At the r2SCAN ΔSCF on r2SCAN+rVV10 geometries level, a surface Ru atom (bonded to 9 Ru, and to O of the adsorbate; 1.2 Å below the adsorbate-free surface's top heavy atom) beside intact adsorbed MeSO3H on Ru(0001), with a quarter layer of O in hcp hollows (2×2) (coverage 0.99 per nm²) (remark: its lab check passed, but had no case like this; at best metastable, as a reacted form is lower) shows a Ru 3d5/2 binding energy (referenced to the Fermi level, calibrated to one measured line) of 279.72 eV, a Ru 3d5/2 CLS relative to the substrate component of -0.28 eV, a Ru 3d5/2 XPS shift due to initial-state effects, measured from the substrate's own peak of -0.22 eV and a final-state relaxation term in BE(Ru 3d5/2) − BE(substrate Ru 3d5/2) of -0.06 eV.